First-principles data

r2SCAN+rVV10 run on polar orthorhombic (Pca21) Hf0.5Zr0.5O2 with Sr on 6.25% of the cation sites and compensating vacancies on 3.12% of the O sites, clamped to the polar phase's (001) plane at 0% biaxial strain, in its own lowest orientation, one quasi-random Hf15Zr15Sr2O62 cell finished: effective coordination number of Sr = 6.2, mean bond length of Sr = 2.452 Å, effective coordination number of Hf = 6.6, mean bond length of Hf = 2.126 Å, effective coordination number of Zr = 6.4, mean bond length of Zr = 2.138 Å